First-principles data

## zinc-blende GaAs (space group F-43m), Pt on Ga's site, charge -1
DFT-r2SCAN results
remark: rough, as its electronic state depends on the k-points; sensitive to a small gap between the defect's levels
stretching force constant between Pt and As (the 3 nearest As): 7.2 eV/Å²
stretching force constant between Pt and As (the 4th nearest As): 6.5 eV/Å²